Q: What does r²SCAN give for wurtzite boron phosphide ([11-20] axis strained uniaxially by +1.6%)?
A: The calculated bandgap energy is 1.07 eV.
When unstrained BP (adamantine, F-43m) is measured, the band gap is 2.0 eV (300 K).

Q: What does optB88-vdW give for Sr<sub>2</sub>Pd<sub>3</sub>Ge [R-3m]?
A: The calculated bandgap energy is 0.00 eV.

Q: What does r²SCAN give for In<sub>2</sub>ZnZrN<sub>4</sub> [Pm]?
A: The calculated bandgap energy is 1.00 eV.

Q: What does GGA-PBEsol give for B<sub>3</sub>N<sub>2</sub>As [I-4m2] (-3.6% strain along the [001] axis, no transverse cell relaxation)?
A: The calculated bandgap energy is 0.68 eV.

Q: What does optB88-vdW give for In<sub>2</sub>HfBr<sub>6</sub> [C2/m]?
A: The calculated bandgap energy is 2.63 eV.

Task: estimate the DD-RSH-CAM result for Cs2MgPbS4 [I-42m].
Answer: calculated bandgap energy 3.44 eV

Task: estimate the HSE result for Nb2MoAu [Fm-3m].
Answer: calculated bandgap energy 0.00 eV

Task: estimate the GW (G0W0 from r²SCAN) result for Cd<sub>5</sub>S<sub>4</sub>Te [R3m].
Answer: calculated bandgap energy 0.70 eV
Measurements on CdS0.8Te0.2 (alloy, wurtzite, P63mc) find an optical gap of 2.0 eV (film, direct allowed transition, optical transmission).

Task: estimate the GGA-PBEsol result for zirconium germanate (ZrGeO<sub>4</sub>) [Cmmm] ([100] axis strained uniaxially by -1.5%).
Answer: calculated bandgap energy 1.42 eV

Q: What does HSE give for Rb<sub>3</sub>Li<sub>2</sub>I<sub>5</sub> [Imm2] (constrained to the Cs<sub>3</sub>Li<sub>2</sub>I<sub>5</sub> lattice)?
A: The calculated bandgap energy is 4.33 eV.

Task: estimate the HSE result for Sr2Nb2O7 [C2/m] (on the lattice of Ca2Nb2O7).
Answer: calculated bandgap energy 5.70 eV
In experiments on unstrained Sr2Nb2O7 ((110) layered perovskite, Cmc21), the band gap is 4.1 eV.

Task: estimate the LDA result for KLiMgS2 [I-4m2].
Answer: calculated bandgap energy 3.12 eV

Q: What does HSE give for Nb<sub>2</sub>IrZn [P4/mmm]?
A: The calculated bandgap energy is 0.00 eV.

Q: What does DD-r²SCANH give for ScIn2YN4 [C2/m]?
A: The calculated bandgap energy is 3.04 eV.

Task: estimate the PBEsol0 result for Ga<sub>4</sub>GeSb<sub>2</sub>Se [I-42m].
Answer: calculated bandgap energy 1.28 eV

Task: estimate the HSE result for clausthalite (lead selenide) (+1.8% [001]/[110] shear strain).
Answer: calculated bandgap energy 0.66 eV
Measurements on unstrained PbSe (cubic, Fm-3m) find a band gap of 0.28 eV (298 K).

Task: estimate the GAM result for 2H-copper aluminum oxide [P6<sub>3</sub>/mmc].
Answer: calculated bandgap energy 1.86 eV

Q: What does r²SCAN+SOC give for Rh [P63/mmc] (-2% biaxial strain in the (0001) plane)?
A: The calculated bandgap energy is 0.00 eV.
In the lab, unstrained Rh (phase not stated) shows a band gap of 0 eV (a metal, no gap).

Task: estimate the LDA result for SrPtGe<sub>2</sub> [R-3m].
Answer: calculated bandgap energy 0.00 eV

Task: estimate the HSE result for scandium oxysulfide (Sc<sub>2</sub>O<sub>2</sub>S) [P-3m1].
Answer: calculated bandgap energy 3.25 eV

Task: estimate the HSE12s result for SrSnHgO<sub>2</sub>I<sub>2</sub> [Cm].
Answer: calculated bandgap energy 2.81 eV

Q: What does r²SCAN+rVV10+SOC give for IrAg<sub>2</sub>CuAl<sub>4</sub> [P3m1] ([11-20] axis strained uniaxially by -1.6%)?
A: The calculated bandgap energy is 0.00 eV.

Q: What does M06-2X give for magnesium hexafluorostannate (MgSnF<sub>6</sub>) [R-3]?
A: The calculated bandgap energy is 9.73 eV.

Task: estimate the HISS result for MgGe2I6 [C2/m].
Answer: calculated bandgap energy 3.19 eV